formula & system & method & remark & ⁷¹Ga quadrupolar coupling constant C_Q [MHz] \\
\hline
amorphous mixed oxide of indium, gallium and zinc in the atomic proportions 1:4:1 & Ga atom (bonded to 4 O at 1.84 to 1.94 Å), quenched, defect-free, sample ID 8 & r2SCAN with semicore states & such values missed their lab check; a learned potential made the glass & -14.0 \\